Calculated properties

compound	method	remark	ΔEv (AlGaAs2 relative to AlInP2) [eV]	ΔEc (AlGaAs2 relative to AlInP2) [eV]
tetragonal AlGaAs2(100) [zincblende (110)] on tetragonal AlInP2(100) [zincblende (110)]	r2SCAN+rVV10	not checked against measurements	0.37	-0.06